DFT results

compound & system & functional & remark & result \\
\hline
a-SiO$_{2}$ surface at a coverage of 4.1 OH/nm² & band of the antisymmetric C-H stretch of CH3 bonded to N (mixed with the antisymmetric C-H stretch of CH3 bonded to Si; the lower in wavenumber of 2 such; one mode per cell) at the reacting site before the step O-H* + O-SiMe2(NMe2)* → (O)2SiMe2* + HNMe2 (earlier: SiMe2(NMe2)2 binds at O-H and loses NMe2 as HNMe2), 1.5 nm² surface cell & r2SCAN+rVV10 & such values missed their lab check in r2SCAN+rVV10; one small patch, and a learned potential made the glass & harmonic wavenumber 3094 cm-1; anharmonic wavenumber (Morse estimate) 2967 cm-1; harmonic wavenumber with D in place of H 2290 cm-1 \\
gaseous SeHBr⁺ & doublet, cation of: bromohydridoselenium & ωB97X-D3(BJ) & - & harmonic wavenumber (mode 1 of 3 in ascending order) 383 cm-1; harmonic wavenumber (mode 2 of 3 in ascending order) 814 cm-1; harmonic wavenumber (mode 3 of 3 in ascending order) 2418 cm-1 \\